Calculated properties

Sc₄Ag₂ZnGa (space group R3̄m, rhombohedral) by r2SCAN -> elastic constant (C11) 151 GPa, elastic constant (C12) 62.2 GPa, elastic constant (C13) 48.6 GPa, elastic constant (C33) 161 GPa, elastic constant (C44) 31.2 GPa, elastic constant (C14) -19.4 GPa
CoNiCuGe2 (space group Pmma) by r2SCAN -> elastic constant (C11) 299 GPa, elastic constant (C12) 95.5 GPa, elastic constant (C13) 95.5 GPa, elastic constant (C22) 260 GPa, elastic constant (C23) 90.6 GPa, elastic constant (C33) 280 GPa
Cu2Mn(AsO4)2 (space group P-1) by r2SCAN+U -> elastic constant (C44) 46.5 GPa, elastic constant (C55) 33.2 GPa, elastic constant (C66) 52.6 GPa, elastic constant (C14) -1.2 GPa, elastic constant (C15) 28.6 GPa, elastic constant (C16) 10.9 GPa
Ir₂InB (space group Imm2, orthorhombic) by r2SCAN -> elastic constant (C44) 47.4 GPa, elastic constant (C55) 80.1 GPa, elastic constant (C66) 64.5 GPa